Compound; Space group; Case; Method; Remark; Highest-frequency Γ mode without LO–TO splitting [cm-1]
Cs2TiSe3; #63; -; GGA-PBEsol; without LO-TO splitting; 352
stannite copper cadmium tin sulfide; -; pressurized to 3 GPa; PET-MAD-S 1.6 (machine-learned potential); without LO-TO splitting; 351
CaGeN; #129; uniaxially strained by +3% along [001], zero transverse strain; MACE-MPA-0 (machine-learned potential); without LO-TO splitting; 701
CoI3; R-3; at 4.5 GPa; r2SCAN+rVV10; without LO-TO splitting; 260
Sr5TeSe4; #139; pressurized to 1 GPa; r²SCAN; without LO-TO splitting; 184
Mg5S4Te; #119; (001) biaxial strain, ε = +0.75%; r²SCAN; without LO-TO splitting; 384
Mg2Ni; I4/mcm; -; GGA-PBEsol; without LO-TO splitting; 290
RhPdZnAl; #99; +3% [110] uniaxial strain; r²SCAN; without LO-TO splitting; 326
AsCrF6; #148; -; GGA-PBEsol; without LO-TO splitting; 567
hafnium titanate; #109; +1.2% [001] uniaxial strain; GGA-PBEsol; without LO-TO splitting; 796
MoCu2Ni; #123; -; GGA-PBEsol; without LO-TO splitting; 236
Cs2Ni4Se3S; Amm2; -; SevenNet-l3i5 (machine-learned potential); "doubtful: it relaxed to a cell whose proportions differ from the given one's by over 8%; without LO-TO splitting"; 273
Cs2La2ZnCdSe6; #38; -; PET-OMat-S+D3(BJ) (machine-learned potential); without LO-TO splitting; 223
MgCdPd3Si; #160; -1.6% [1-100] uniaxial strain; r²SCAN; without LO-TO splitting; 356
KRb3Pd2H4; Amm2; -0.8% uniaxial strain along [010]; r²SCAN; without LO-TO splitting; 1678
CuAl3As2Te2; #115; fixed CuGa3As2Te2 cell; HSE; without LO-TO splitting; 382
Ge4S2SeTe; #99; -; SevenNet-0 (machine-learned potential); without LO-TO splitting; 243
ZrTaRh2; #123; -; GGA-PBEsol; without LO-TO splitting; 190
silver zinc phosphate; #82; (001) biaxial strain, ε = +0.8%; r²SCAN; without LO-TO splitting; 1019
sodium tin bromide; #36; (010) biaxial strain, ε = +1.5%; rVV10; without LO-TO splitting; 176
CsRbLiRhBr6; #156; +3% biaxial (11-20) strain at constant perpendicular cell length; r²SCAN; without LO-TO splitting; 265
MgCdHg2Te4; #156; -; GGA-PBEsol; without LO-TO splitting; 251
Sc2ZnSiO6; R3; -; rigid-ion Morse (force field); without LO-TO splitting; 823
CdPbGeO4; #26; fixed CdSnGeO4 cell; GGA-PBEsol; without LO-TO splitting; 525